Computed values

[r²SCAN+rVV10] a bilayer of α-In2Se3-type In2S3 (fourfold side up) on α-In2Se3-type In2S3 (fourfold side down) sliding from AbBcA BaCcB to AbBcA CbAaC stacking, at -4% biaxial strain, sites lettered from the bottom, anions in capitals (remark: this method missed its lab check; a layer's own planes slip at some shifts, so it may keep its form only by symmetry): shear domain wall thickness in the FK model = 4.08 nm
[LDA] two-layer MoSSe stack with atomic planes S, Mo, Se, Se, Mo, S from bottom to top, under interlayer sliding from AbA BcB into AbA CaC stacking, vertical pressure Pz = 2 GPa, site labels in bottom-up order, uppercase anions (remark: the same calculation in r2SCAN+rVV10 missed its lab check): shear domain wall thickness in the FK model = 2.76 nm
[r²SCAN+rVV10] AbbA BccB-to-AbbA CaaC sliding transition of a parallel GaSe-type InTe bilayer, anion positions in capital letters, lowest atomic plane first (remark: this method missed its lab check): shear domain wall thickness in the FK model = 3.59 nm